Computed values

[r2SCAN on r2SCAN+rVV10 geometries] bare Si(100) p(2×2) surface with tilted dimers, reacted HF (split into F (on Si) and H (on Si)), adsorbed at an areal density of 0.85/nm² (remark: other products may be lower): change in the vacuum energy level from the adsorbate-free to the adsorbate-covered surface = 0.11 eV
[r2SCAN on r2SCAN+rVV10 geometries] hydroxylated m-HfO2(-111) with terminal and bridging OH coverages of 2.3 and 2.3 nm⁻², adsorbed product of the step O-H* + ZrCl4 → O-ZrCl3* + HCl, adsorbed at an areal density of 0.76/nm² (remark: the product may have lower forms): change in the vacuum energy level from the adsorbate-free to the adsorbate-covered surface = 0.70 eV